Calculated properties

tetragonal TiAl3 in I4/mmm, Bi atom occupying a Ti lattice site (Bi_Ti) by r²SCAN (remark: not checked against measurements) → dissolution energy of Bi with elemental bulk Bi and Ti as reference states 4.44 eV
baddeleyite-type HfO2, Ag in an interstitial position (Ag_i), charge 0, spin 1/2, about C1 symmetry, nucleus: Hf with 7 O at 2.03 to 2.30 Å, 4.36 Å from the atom with the most spin by r²SCAN on HSE06 geometries (remark: this charge is never the stable one) → spin-up minus spin-down electron count in the atom's Voronoi cell 0.018 electrons